C9H14ClNO6 [C2/c] was studied in r2SCAN+rVV10, where its electron effective mass equals 5.50 electron masses.
Within r2SCAN+rVV10, CsMgInCl6 [P312, no. 149] is found to have an electron effective mass of 0.97 electron masses.
Within r²SCAN, Rb2CO3 [P21/c] is found to have an electron effective mass of 0.58 electron masses.
CsRbK2OCl2 [I4mm, no. 107] was studied in r2SCAN+rVV10, where its electron effective mass equals 0.47 electron masses.
Within r²SCAN, CsAc(CO3)2 [C2/c] is found to have an electron effective mass of 1.40 electron masses.
C18H26N4O12Zn [P-1, no. 2] was studied in r2SCAN+rVV10, where its electron effective mass equals 11.00 electron masses.
Within r²SCAN, NaLiH2 [R-3m, no. 166] is found to have an electron effective mass of 0.72 electron masses.
TlCeZnTe3 [Cmcm, no. 63] was studied in r2SCAN+rVV10, where its electron effective mass equals 13.00 electron masses.